Calculated properties

PdInAl (F-43m) by DFT-PBE → lowest zone-center optical phonon frequency (negative if imaginary) 163.7 cm^-1
Sr3Zr2SnO9 (P4/mmm) by DFT-PBE → hole effective mass (harmonic mean over directions) 1.372 mₑ, G_VRH 88.66 GPa, Hill-averaged Young's modulus 222.0 GPa, stiffness matrix element C11 298.2 GPa, stiffness matrix element C12 72.99 GPa
Al6PAs3Sb2 (P3m1), +0.8% biaxial strain in the (10-10) plane by DFT-PBE → volume per atom 25 Å³ per atom
B3 BeSe, -1% uniaxial strain parallel to [110] by MS2 → volume per atom 17 Å³ per atom
Al2NP (R3m), -0.75% uniaxial strain parallel to [0001] by DFT-PBE → length of lattice vector a 3.487 Å, cell parameter along the c axis 17.35 Å, crystal density 2.699 g cm⁻³, average distance from each atom to its closest neighbor 2.036 Å, minimum first-shell distance around Al 1.904 Å, d_max from Al to its first coordination shell 2.077 Å
Ag3Cu3Sn2 (Pmm2) by vdW-DF-C09 → ΔE_f 0.1 eV atom⁻¹
ordered Cd0.5Zn0.5Sc2O4 (F-43m), fixed CdZnIn4O8 cell by optB88-vdW → conduction-band effective mass 0.35 mₑ
TiSnS4 (P3m1), -1.5% uniaxial strain along [11-20] by SevenNet-0+D3(BJ) (machine-learned potential) → E_strain 1.482 meV atom⁻¹, σ (uniaxial, tension positive) -1.566 GPa
WSTe (P-3m1), P-3m1 order with 10% unlike pairs by PBE+D3(BJ) → length of lattice vector a 3.321 Å, cell parameter along the c axis 12.98 Å, crystal density 9.202 g cm⁻³, average distance from each atom to its closest neighbor 2.523 Å
Zr2Nb3N5 (I4/mmm) by DFT-PBEsol → volume per atom 11 Å³ per atom
HfWSi4 (Amm2) by PET-OMat-S (machine-learned potential) → ΔE_f -0.2 eV atom⁻¹
Co2PtNi2 (R-3m) by DFT-PBEsol → length of lattice vector a 2.571 Å, cell parameter along the c axis 30.54 Å, crystal density 12.26 g cm⁻³, average distance from each atom to its closest neighbor 2.455 Å, minimum first-shell distance around Pt 2.571 Å, d_max from Pt to its first coordination shell 2.638 Å